Calculated properties

When antipolar orthorhombic (Pbca) ZrO2 with La on 6.25% of the cation sites and Cl on 3.12% of the anion sites (stress-free, one quasi-random Zr30La2O62Cl2 cell) is calculated with HSE06 on r2SCAN+rVV10 geometries (remark: not checked against measurements), the shift of the highest occupied level from its position in the polar Pca2_1 phase, using anion alignment is 0.04 eV and the anion-aligned conduction band edge, with the polar Pca21 phase's conduction band edge as zero is -0.13 eV.
When monoclinic (P21/c) Hf0.5Zr0.5O2 with Se on 6.25% of the anion sites (stress-free, one quasi-random Hf16Zr16O60Se4 cell) is calculated with HSE06 on r2SCAN+rVV10 geometries (remark: not checked against measurements), the shift of the highest occupied level from its position in the polar Pca2_1 phase, using anion alignment is 0.07 eV and the anion-aligned conduction band edge, with the polar Pca21 phase's conduction band edge as zero is -0.06 eV.
When antipolar orthorhombic (Pbca) HfO2 with N on 1.56% of the anion sites and H on 1.56% of the anion sites (variable-cell relaxation to zero stress, Hf32O62NH supercell) is calculated with HSE06 on r2SCAN+rVV10 geometries (remark: not checked against measurements), the shift of the highest occupied level from its position in the polar Pca2_1 phase, using anion alignment is 0.02 eV and the anion-aligned conduction band edge, with the polar Pca21 phase's conduction band edge as zero is -0.10 eV.
When antipolar orthorhombic (Pbca) HfO2 with La on 12.5% of the cation sites and compensating vacancies on 3.12% of the O sites, with the dopants filling adjacent cation planes in turn, normal to the polar phase's b axis (stress-free, Hf28La4O62 cell) is calculated with HSE06 on r2SCAN+rVV10 geometries (remark: not checked against measurements), the shift of the highest occupied level from its position in the polar Pca2_1 phase, using anion alignment is 0.02 eV and the anion-aligned conduction band edge, with the polar Pca21 phase's conduction band edge as zero is -0.05 eV.
When Sr-doped antipolar orthorhombic Pbca Hf0.25Zr0.75O2 with 3.12% Sr on the cation sites and 1.56% charge-compensating O vacancies on the O sites (unstressed, disorder represented by a single Zr24Hf7SrO63 quasirandom cell) is calculated with HSE06 on r2SCAN+rVV10 geometries (remark: not checked against measurements), the shift of the highest occupied level from its position in the polar Pca2_1 phase, using anion alignment is -0.11 eV and the anion-aligned conduction band edge, with the polar Pca21 phase's conduction band edge as zero is 0.22 eV.
When tetragonal ZrO2:Sc,V (P42/nmc, 6.25% Sc and 6.25% V relative to all cations) (unstressed, disorder represented by a single Zr28Sc2V2O64 quasirandom cell) is calculated with HSE06 on r2SCAN+rVV10 geometries (remark: not checked against measurements), the shift of the highest occupied level from its position in the polar Pca2_1 phase, using anion alignment is -0.09 eV and the anion-aligned conduction band edge, with the polar Pca21 phase's conduction band edge as zero is 0.52 eV.
We ran HSE06 on r2SCAN+rVV10 geometries on ZrO2 in the tetragonal P42/nmc structure with Tm replacing 12.5% of the cations, charge-balanced by vacancies on 3.12% of the O sites (unstressed, disorder represented by a single Zr28Tm4O62 quasirandom cell) (remark: not checked against measurements; 4f levels left out) and found that its shift of the highest occupied level from its position in the polar Pca2_1 phase, using anion alignment is -0.09 eV and its anion-aligned conduction band edge, with the polar Pca21 phase's conduction band edge as zero is 0.35 eV.
We ran HSE06 on r2SCAN+rVV10 geometries on centrosymmetric orthorhombic (Pbcn) HfO2 with Mg dopants on 6.25% and Nb dopants on 12.5% of the metal sites (unstressed, disorder represented by a single Hf26Nb4Mg2O64 quasirandom cell) (remark: not checked against measurements) and found that its shift of the highest occupied level from its position in the polar Pca2_1 phase, using anion alignment is -0.43 eV and its anion-aligned conduction band edge, with the polar Pca21 phase's conduction band edge as zero is 0.04 eV.
When ZrO2:Ca,Mo (6.25 and 6.25 cat%, respectively) in the monoclinic P21/c phase (unstressed, disorder represented by a single Zr28Ca2Mo2O64 quasirandom cell) is calculated with HSE06 on r2SCAN+rVV10 geometries (remark: not checked against measurements), the shift of the highest occupied level from its position in the polar Pca2_1 phase, using anion alignment is -0.03 eV and the anion-aligned conduction band edge, with the polar Pca21 phase's conduction band edge as zero is -0.12 eV.
We ran HSE06 on r2SCAN+rVV10 geometries on P42/nmc-phase HfO2 with 6.25% Y and 6.25% Gd cation substitution, compensated by vacancies on 3.12% of the O sites (unstressed, disorder represented by a single Hf28Y2Gd2O62 quasirandom cell) (remark: not checked against measurements; the tetragonal cell is distorted, and is tetragonal only on average; 4f levels left out) and found that its shift of the highest occupied level from its position in the polar Pca2_1 phase, using anion alignment is 0.00 eV and its anion-aligned conduction band edge, with the polar Pca21 phase's conduction band edge as zero is 0.71 eV.
When tetragonal ZrO2:Sc,W (P42/nmc, 6.25% Sc and 3.12% W relative to all cations) (unstressed, disorder represented by a single Zr29Sc2WO64 quasirandom cell) is calculated with HSE06 on r2SCAN+rVV10 geometries (remark: not checked against measurements), the shift of the highest occupied level from its position in the polar Pca2_1 phase, using anion alignment is -0.18 eV and the anion-aligned conduction band edge, with the polar Pca21 phase's conduction band edge as zero is 0.15 eV.
When Sr,Nb co-doped antipolar orthorhombic Pbca HfO2 with 3.12% Sr and 6.25% Nb on the cation sites (unstressed, disorder represented by a single Hf29Nb2SrO64 quasirandom cell) is calculated with HSE06 on r2SCAN+rVV10 geometries (remark: not checked against measurements), the shift of the highest occupied level from its position in the polar Pca2_1 phase, using anion alignment is 0.01 eV and the anion-aligned conduction band edge, with the polar Pca21 phase's conduction band edge as zero is 0.03 eV.